cubic Zr6AgAu (Pm-3) was studied in r2SCAN, where its theoretical band gap equals 0.00 eV.
tetragonal Rb2KZnBr5 (I4/mcm) was studied in HSE06, where its theoretical band gap equals 4.80 eV.
orthorhombic Mg14CoCrO16 (Pmmm) was studied in HSE06, where its theoretical band gap equals 0.00 eV.
cubic YVFe4 (F-43m) was studied in HSE06, where its theoretical band gap equals 0.00 eV.